crystal & system & method & remark & thermochemical threshold energy at 0 K [eV] \\
\hline
gas-phase dissociative ionization e⁻ + YCl2(OMe) → YCl2⁺ + OCH3 + 2 e⁻ & - & CCSD(T)//ωB97X-D3(BJ) & not checked against measurements & 11.80 \\
the gas-phase dissociative ionization e⁻ + Te(vinyl)Cl → Te(vinyl) + Cl⁺ + 2 e⁻ & - & PBE0-D3(BJ)//ωB97X-D3(BJ) & not checked against measurements & 15.60 \\
gas-phase dissociative electron attachment e⁻ + Ir(C5Me5)(C2H4) → Ir(C5Me5)⁻ + C2H4 & - & PBE0-D3(BJ)//ωB97X-D3(BJ) & not checked against measurements & 2.23 \\
gas-phase electron-impact dissociative ionization e + NiCl$_{2}$(C$_{2}$H$_{4}$) → NiCl(C$_{2}$H$_{4}$)⁺ + Cl + 2e & - & B2GP-PLYP-D3(BJ)//ωB97X-D3(BJ) & not checked against measurements & 11.27 \\
electron-induced dipolar dissociation of gaseous SiF$_{2}$ClI into I⁻ and SiF$_{2}$Cl⁺ & - & B2GP-PLYP-D3(BJ)//ωB97X-D3(BJ) & not checked against measurements & 8.89 \\
the gas-phase dissociative ionization e⁻ + TiCl(NH2) → Ti(NH2) + Cl⁺ + 2 e⁻ & - & PBE0-D3(BJ)//ωB97X-D3(BJ) & not checked against measurements & 17.97 \\
dissociative electron ionisation of an isolated NiO$_{2}$ molecule giving neutral NiO, O⁺ and 2 outgoing electrons & - & CCSD(T)//ωB97X-D3(BJ) & not checked against measurements; a ground state's spin is unsure & 16.16 \\
gas-phase dissociative ionization e⁻ + Zn(iPr)2 → Zn(iPr) + iPr⁺ + 2 e⁻ & - & B2GP-PLYP-D3(BJ)//ωB97X-D3(BJ) & not checked against measurements & 9.80 \\
gas-phase dissociative electron attachment e⁻ + IrH(chd) → IrH⁻ + chd & chd: 1,3-cyclohexadiene & r2SCAN-D4//ωB97X-D3(BJ) & not checked against measurements & 1.95 \\
gas-phase dissociative electron attachment e⁻ + Zn(OSiMe3)2 → Zn(OSiMe3)⁻ + OSiMe3 & - & B2GP-PLYP-D3(BJ)//ωB97X-D3(BJ) & not checked against measurements & 2.62 \\
dissociative attachment process e + IrOF$_{3}$ → O + IrF$_{3}$⁻ in the gas phase & - & r2SCAN-D4//ωB97X-D3(BJ) & not checked against measurements; a ground state's spin is unsure & 1.65 \\
the gas-phase dissociative electron attachment e⁻ + SnF2(OH)2 → SnF(OH)2 + F⁻ & - & ωB97M-V//ωB97X-D3(BJ) & not checked against measurements & 1.36 \\
gas-phase dissociative electron attachment e⁻ + ZnMe(NEtMe) → Zn(NEtMe) + CH3⁻ & - & PBE0-D3(BJ)//ωB97X-D3(BJ) & not checked against measurements & 3.24 \\
dissociative electron ionisation of an isolated WF$_{2}$Cl$_{4}$ molecule giving neutral WF$_{2}$Cl$_{3}$, Cl⁺ and 2 outgoing electrons & - & PBE0-D3(BJ)//ωB97X-D3(BJ) & not checked against measurements & 15.42 \\
the gas-phase ion-pair formation e⁻ + WCl5(NCO) → WCl4(NCO)⁺ + Cl⁻ + e⁻ & - & PBE0-D3(BJ)//ωB97X-D3(BJ) & not checked against measurements & 7.05 \\
gas-phase dissociative ionization e⁻ + Hacnac → CH3NHC(CH)CH3⁺ (rearranged) + CH3CO + 2 e⁻ & parent molecule: 4-methylamino-3-penten-2-one & PBE0-D3(BJ)//ωB97X-D3(BJ) & - & 9.24 \\